DFT results

NaInCl₄ (R3̄m) / PET-MAD-S 1.6 (machine-learned potential) (remark: without LO-TO splitting) / ω_max(Γ): 322 cm⁻¹
Hf3Nb3Al2C4 (P3m1), at 6 GPa / SevenNet-0 (machine-learned potential) / volume: 14.1 Å3/atom
MgZnSn2O6 (R3), +0.75% biaxial strain in the (0001) plane / GGA-PBE / mh* (harmonic average over directions): 2.099 m_e
LiAgH2 (Pmn21) / GGA-PBEsol / effective mass of electrons: 0.25 m_e